compound; symmetry; case; method; remark; result
Fe₂PdMn₆; C2/m, No. 12; -0.8% isotropic strain within the (001) plane; DFT-PBEsol; "not the ground state; doubtful"; "D(E) averaged from about 0.2 eV below to about 0.2 eV above EF 1.208 states/eV per atom; spin polarization near the Fermi level 1.25 %; largest single-site spin moment (m_max) 1.910 μ_B; energy difference ΔE with respect to the unstrained lattice 1.806 meV atom⁻¹; mean biaxial stress (tension positive) -3.326 GPa"
PdZn7; Fm-3m; -; DFT (r2SCAN); -; D(E) averaged from about 0.2 eV below to about 0.2 eV above EF 0.222 states/eV per atom
BaLa₂Ir; R3̄m, No. 166; -1% isotropic strain within the (0001) plane; TM; -; "D(E) averaged from about 0.2 eV below to about 0.2 eV above EF 0.959 states/eV per atom; ⟨vF⟩ 2.888 10⁵ m/s; energy difference ΔE with respect to the unstrained lattice 1.598 meV atom⁻¹; mean biaxial stress (tension positive) -0.604 GPa"
B₂AsN; R3m, No. 160; -; DFT-PBEsol; -; D(E) averaged from about 0.2 eV below to about 0.2 eV above EF 0.069 states/eV per atom